Computed values

| formula | symmetry | system | functional | remark | result |
|---|---|---|---|---|---|
| orthorhombic Cu₅CoY₆ | Immm | (001)-oriented surface, 14.4 Å thick layer | HSE12 | - | density of states within about 0.2 eV of the Fermi level 0.509 states/eV per atom |
| LaYAl2 | P4/mmm | (110) surface, 20.6 Å film | r2SCAN | - | density of states within about 0.2 eV of the Fermi level 0.470 states/eV per atom |
| mu-Ni₆Ta₇ | - | (101̄1)-oriented surface, 12.5 Å thick layer | HSE06 | - | density of states within about 0.2 eV of the Fermi level 0.685 states/eV per atom |
| monoclinic CuTe₂Se₂ | C2/c | - | mBEEF | - | density of states within about 0.2 eV of the Fermi level 0.381 states/eV per atom |
| orthorhombic In₂Pt₃Sb | Cmcm | (010)-oriented surface, 3.5 Å thick layer | HSE06 | - | density of states within about 0.2 eV of the Fermi level 0.275 states/eV per atom |
| monoclinic WTa₄C₅ | C2/m | (100)-oriented surface, 4.5 Å thick layer | PBEsol | doubtful | density of states within about 0.2 eV of the Fermi level 0.488 states/eV per atom |
| tetragonal GaZn₃Pt₄ | I4/mmm | (100)-oriented surface, 6.0 Å thick layer | HISS | - | density of states within about 0.2 eV of the Fermi level 0.260 states/eV per atom |
| hexagonal Pd₆Ge₂As | P6̄2m | - | HSE03 | - | density of states within about 0.2 eV of the Fermi level 0.161 states/eV per atom |
| hexagonal VSe₂ | P6₃/mmc | 2D sheet, layer count 2 | HSE06+D3(BJ) | - | density of states within about 0.2 eV of the Fermi level 0.124 states/eV per atom; spin polarisation near the Fermi level 68.33 %; largest spin moment on one atom 1.364 μB |
| tetragonal PdCo₆ | I4/mmm | (100)-oriented surface, 5.1 Å thick layer | r²SCAN+rVV10 | doubtful: the cells may differ in a second way, such as a distortion that only some of them made, so their differences needn't come from the stated change | density of states within about 0.2 eV of the Fermi level 0.829 states/eV per atom; spin polarisation near the Fermi level -62.36 % |
| trigonal Ni₂SnSe₃ | P3̄m1 | (0001)-oriented surface, 15.2 Å thick layer | r2SCAN | - | density of states within about 0.2 eV of the Fermi level 0.565 states/eV per atom |
| ScPdP | P-62m | (10-10) surface, 22.6 Å film | PBEsol | - | density of states within about 0.2 eV of the Fermi level 0.364 states/eV per atom |
| InFeZr₂ | - | film with its surfaces parallel to the (110) planes, approximately 9 Å thick, indexed in the ordered unit cell, with Al on the outermost In sites | PBEsol | - | density of states within about 0.2 eV of the Fermi level 0.782 states/eV per atom |
| hexagonal CuPdBa₂P₂ | P6̄m2 | (112̄0)-oriented surface, 6.2 Å thick layer | HSE06 | - | density of states within about 0.2 eV of the Fermi level 0.185 states/eV per atom |
| monoclinic GaAg₂S₃ | Cc | (010)-oriented surface, 17.9 Å thick layer | HSE06 | - | density of states within about 0.2 eV of the Fermi level 0.490 states/eV per atom |
| tetragonal Ga₄Ag₅ | I4/mmm | (110)-oriented surface, 14.0 Å thick layer | HSE06 | doubtful | density of states within about 0.2 eV of the Fermi level 0.270 states/eV per atom |
| trigonal Y₂CaTe₃ | P3̄m1 | (112̄0)-oriented surface, 8.7 Å thick layer | vdW-DF2 | - | density of states within about 0.2 eV of the Fermi level 0.690 states/eV per atom |
| tetragonal MnTa₂ | I4/mmm | - | r²SCAN+SOC | - | density of states within about 0.2 eV of the Fermi level 0.350 states/eV per atom |
| tetragonal TiHfGe | I4/mmm | (001)-oriented surface, 7.4 Å thick layer | LDA | - | density of states within about 0.2 eV of the Fermi level 1.150 states/eV per atom |
| Sc4FeCo3 | - | (100) film, about 9 Å thick ({110} on the underlying cubic axes), with Ir for the outermost Co | HSE06 | - | density of states within about 0.2 eV of the Fermi level 0.463 states/eV per atom; spin polarisation near the Fermi level -21.48 %; largest spin moment on one atom 2.606 μB |
| tetragonal CaBaSb | P4/nmm | - | LDA | - | density of states within about 0.2 eV of the Fermi level 1.489 states/eV per atom |
| trigonal Co₂Fe₇ | P3̄m1 | - | PBEsol | - | density of states within about 0.2 eV of the Fermi level 0.652 states/eV per atom; spin polarisation near the Fermi level 17.01 %; largest spin moment on one atom 2.591 μB |
| monoclinic In₃AuSr₂ | Cm | (010)-oriented surface, 9.7 Å thick layer | r²SCAN+SOC | - | density of states within about 0.2 eV of the Fermi level 0.517 states/eV per atom |
| orthorhombic ScGeSe₃ | Cmc2₁ | 2D sheet, layer count 2 | r²SCAN+rVV10 | - | density of states within about 0.2 eV of the Fermi level 0.224 states/eV per atom |
| monoclinic SnZrSe₄ | C2/m | 2D sheet, 1L | r²SCAN+rVV10 | - | density of states within about 0.2 eV of the Fermi level 0.145 states/eV per atom |
| YPd2Au8 | C2/m | (100) surface, 14.4 Å film | r²SCAN+rVV10+SOC | - | density of states within about 0.2 eV of the Fermi level 0.357 states/eV per atom |
| trigonal NiRu | P3m1 | (112̄0)-oriented surface, 6.6 Å thick layer | HSE06 | - | density of states within about 0.2 eV of the Fermi level 0.852 states/eV per atom |
| tetragonal Cr₈W | I4/mmm | (110)-oriented surface, 6.1 Å thick layer | TASK | - | density of states within about 0.2 eV of the Fermi level 0.965 states/eV per atom |
| tetragonal Ga₄Cu₄Sr | I4/m | (100)-oriented surface, 8.3 Å thick layer | PBEsol | doubtful | density of states within about 0.2 eV of the Fermi level 0.269 states/eV per atom |
| GaIn₅Mg₄ | - | film with its surfaces parallel to the (001) planes, approximately 14 Å thick, indexed in the ordered unit cell, with Hg on the outermost In sites | HSE06 | doubtful | density of states within about 0.2 eV of the Fermi level 0.370 states/eV per atom |
| La2PdAgGe2 | P-6m2 | (11-20) surface, 11.0 Å film | HISS | - | density of states within about 0.2 eV of the Fermi level 0.524 states/eV per atom |
| Ca5Pd4Ag | P4/mmm | (110) surface, 7.4 Å film | PBEsol | - | density of states within about 0.2 eV of the Fermi level 0.368 states/eV per atom |